DFT results

Formula  System  Theory  Remark  Result
Fe_5/ML-MoS2 (ML = monolayer)  lowest in energy among the flat-lying isomers  r2SCAN+rVV10  the flat form isn't level  shortest Fe-Fe distance in the cluster 2.34 angstrom; nearest-neighbour distance to surface S 2.19 angstrom; Bader net charge on the supported cluster (positive = electron-deficient) 1.70 e; cluster net spin magnetic moment from Hirshfeld analysis 15.9 μ_B; E_adh, frozen free-cluster reference (positive = bound) 4.45 eV
supported Fe_3 cluster on bare m-HfO2(-111)  most stable 3D or vertical isomer  r2SCAN+rVV10  -  shortest Fe-Fe distance in the cluster 2.22 angstrom; nearest-neighbour distance to surface O 1.88 angstrom; Bader net charge on the supported cluster (positive = electron-deficient) 0.40 e; cluster net spin magnetic moment from Hirshfeld analysis 8.4 μ_B; E_adh, frozen free-cluster reference (positive = bound) 3.34 eV